[r2SCAN+rVV10] organosilicate glass (SiCOH) with CH3/Si = 1 (Si22C22O33H66 model), one triplet O2 molecule, at the limiting aperture of a single model cell, centered 1.83 Å from the closest atom of the undeformed glass, with a nearest contact of 2.51 Å from diffusant O to network H (remark: not checked against measurements; the glass is a bond-switching model; the search can miss sites where the gas takes an electron or reacts; the top is approximate, as no saddle converged): E_a for permeation (highest transition state on the easiest route through the glass vs. the free gas) = -0.01 eV, migration energy E_m (deepest site to the peak of the lowest-barrier path across the glass) = 0.23 eV, zero-point contribution to the permeation barrier = 0.02 eV
[PBE0-D3(BJ) on r2SCAN+rVV10 geometries] hydrogen-containing amorphous carbon (36 at.% H, cell formula C96H54), one N2 molecule, one cell's permeation bottleneck, inside a ring of 21 C, center 1.34 Å from the nearest original glass atom position, tightest contact 2.03 Å from N to H (remark: not checked against measurements; the glass is a bond-switching model; for the intact gas, which may also react with the glass): E_a for permeation (highest transition state on the easiest route through the glass vs. the free gas) = 1.36 eV, migration energy E_m (deepest site to the peak of the lowest-barrier path across the glass) = 1.68 eV
[rev-vdW-DF2 on r2SCAN+rVV10 geometries] amorphous Si36O75H6 cell representing SiO2 with one OH per six silicon atoms, one CH4 molecule, one amorphous cell, at its Si12O12 ring bottleneck, nearest atom 2.35 Å from the center in the gas-free matrix, minimum penetrant–matrix distance H–O 2.11 Å (remark: not checked against measurements; the glass is a bond-switching model): E_a for permeation (highest transition state on the easiest route through the glass vs. the free gas) = 0.75 eV, migration energy E_m (deepest site to the peak of the lowest-barrier path across the glass) = 1.10 eV
[rev-vdW-DF2 on r2SCAN+rVV10 geometries] B- and P-doped silica glass with B:P:Si = 3:2:14 (simulated as Si28B6P4O75), one NO molecule, at the bottleneck in one glass model, encircled by 5 Si, 1 B, 1 P and 7 O atoms, centred 1.95 Å from the closest atom of the undistorted host, tightest contact 2.36 Å from guest N to host O (remark: not checked against measurements; the glass is a bond-switching model; the search can miss sites where the gas takes an electron or reacts): E_a for permeation (highest transition state on the easiest route through the glass vs. the free gas) = 0.60 eV, migration energy E_m (deepest site to the peak of the lowest-barrier path across the glass) = 0.90 eV
[r2SCAN on r2SCAN+rVV10 geometries] amorphous carbon-doped silicon oxide (SiCOH) with a methyl/Si molar ratio of one third (represented by Si30C10O55H30), one CH4 molecule, bottleneck of one cell, d(center–nearest atom) = 1.27 Å in the unperturbed host, guest–host d_min = 2.01 Å for H···H (remark: not checked against measurements; the glass is a bond-switching model): E_a for permeation (highest transition state on the easiest route through the glass vs. the free gas) = 0.70 eV, migration energy E_m (deepest site to the peak of the lowest-barrier path across the glass) = 0.74 eV
[PBE0-D3(BJ) on r2SCAN+rVV10 geometries] OSG network (SiCOH) of composition Si32C16O48H32 whose bridging units are 25% CH2, one CO molecule, at the bottleneck of one cell, ring of 8 Si, 2 C and 6 O atoms, centered 1.32 Å from the nearest atom of the unperturbed glass, shortest contact O–H 2.35 Å (remark: not checked against measurements; the glass is a bond-switching model; the top is approximate, as no saddle converged): E_a for permeation (highest transition state on the easiest route through the glass vs. the free gas) = 0.51 eV, migration energy E_m (deepest site to the peak of the lowest-barrier path across the glass) = 0.83 eV
[r2SCAN on r2SCAN+rVV10 geometries] vitreous Si3N4, one H2 molecule, one amorphous cell, at its Si4N4 ring bottleneck, nearest atom 1.65 Å from the center in the gas-free matrix, minimum penetrant–matrix distance H–N 1.89 Å (remark: not checked against measurements; a learned potential made the glass; for the intact gas, which may also react with the glass): E_a for permeation (highest transition state on the easiest route through the glass vs. the free gas) = 3.37 eV, migration energy E_m (deepest site to the peak of the lowest-barrier path across the glass) = 2.90 eV
[rev-vdW-DF2 on r2SCAN+rVV10 geometries] Si40C44H60 model of a-SiC:H at 42 at% H, one CO molecule, at the limiting aperture of a single model cell, centered 1.62 Å from the closest atom of the undeformed glass, with a nearest contact of 2.02 Å from diffusant O to network H (remark: not checked against measurements; the glass is a bond-switching model; for the intact gas, which may also react with the glass): E_a for permeation (highest transition state on the easiest route through the glass vs. the free gas) = 1.08 eV, migration energy E_m (deepest site to the peak of the lowest-barrier path across the glass) = 1.11 eV